formula	space group	case	method	remark	result
TiNbMn$_4$Sb$_2$	P4/mmm, no. 123	-	DFT-r2SCAN	-	magnetic moment per atom 1.38 μB per atom
Sr$_2$CoPd$_2$Si	C2/m, no. 12	-	DFT-r2SCAN	-	E$_f$ -0.38 eV/atom
NiGa	P213	(210) surface, no spin	DFT-PBEsol	-	surface energy 1.69 J/m2
Sr$_3$Al$_2$As$_4$	C2/c, no. 15	-	DFT-r2SCAN	-	magnetic moment per atom 0.00 μB per atom
Cs$_4$AgSb$_2$Cl$_{12}$	P4/mmm, no. 123	-	HSEsol	-	magnetic moment per atom 0.00 μB per atom
Ga(CO$_3$)F	P2$_1$/c, no. 14	-	DFT-r2SCAN	-	E$_f$ -1.91 eV/atom
CaAgCoF$_6$	C2/c, no. 15	-	r2SCAN+U	the magnetic order is undecided	magnetic moment per atom 0.00 μB per atom
V3PdSb4	Cmcm	-	DFT-r2SCAN	-	E$_f$ -0.29 eV/atom
Hg2PoS	I-42d	-	r2SCAN+rVV10	-	magnetic moment per atom 0.00 μB per atom
TiWO$_5$	Cc, no. 9	-	r2SCAN+rVV10	-	average volume per atom 11.2 Å³ per atom
(0001) LaCoSi$_2$ surface	R$\bar{3}$m, no. 166	no spin	DFT-r2SCAN	-	surface energy 1.53 J/m2
Cu$_2$Ga$_5$O$_2$N	R3m, no. 160	-	DFT-r2SCAN	-	magnetic moment per atom 0.00 μB per atom